Computed values

r²SCAN gives the 197Au Mössbauer spectrum of BaPtAuAl5 (space group Imm2) a QS(Au) of -0.24 mm/s, an EFG Vzz (Au) of -2.27 ×10²¹ V/m² and a gold electric field gradient (EFG) asymmetry parameter of 0.29.

r²SCAN gives Na3B3O5(OH)2 (space group Pnma) (at 300 K) a frequency at 50% cumulative lattice thermal conductivity of 67 cm^-1.

r2SCAN with spin–orbit coupling gives Au1 Co4 Ti5 (space group #123) an orbital contribution to the Au magnetic moment with spins oriented along the a axis of -0.013 μB.

r2SCAN with spin–orbit coupling predicts that Co4 Si2 Y1 (space group #136) has a MCA constant of 1.16 MJ/m³, a MCA energy of 0.17 meV per magnetic atom, an anisotropy field of 4.1 T, a magnetic hardness parameter of 1.72 and a theoretical maximum energy product of 98 kJ/m³.

r2SCAN with HSE06 band edges gives a niobium dopant on a hafnium site (NbHf) in Bi2 Ca1 Hf1 O6 (space group #146) a trap level Et − Ev (0/+1) of 3.10 eV, a trap depth Ec − Et (0/+1) of 1.19 eV, a trap level Et − Ev (−3/−1) of 3.44 eV and a trap depth Ec − Et (−3/−1) of 0.85 eV.

r²SCAN gives In on Si's site next to Sn on Si's site in diamond cubic Si (space group Fd-3m) (remark: at or just beyond a band edge in HSE06) a trap level Et − Ev (0/+1) of -0.10 eV.

r2SCAN with spin–orbit coupling gives Cl6 In1 V1 Y1 (space group #163) a MCA energy of -0.017 meV per magnetic atom.

r2SCAN+U gives Ag1 O8 P2 Pu1 (space group #2) an abs(m_spin) on Ag (SOC) of 0.49 μB and an abs(m_spin) on Pu (SOC) of 3.40 μB.

r²SCAN gives Li2CaHgCl6 (space group R3) an unsigned quadrupole coupling constant (QCC) of Hg of 60.2 MHz and a highest nuclear quadrupole resonance frequency of mercury of 30.1 MHz.

r²SCAN predicts that Al8 Ir2 Mo1 (space group #71) has a total magnon bandwidth W_mag of 390 meV.

r²SCAN gives Al8 Co4 Sc1 (space group #139) a partial DOS of Sc 3d states at EF per eV and Sc atom of 0.63, a partial DOS of Co 3d states at EF per eV and Co atom of 0.96 and a partial DOS of Al 3p states at EF per eV and Al atom of 0.24.

r2SCAN+rVV10 gives Ag2 Br6 Np1 (space group #162) a net magnetization of 0.00 Bohr magnetons per atom.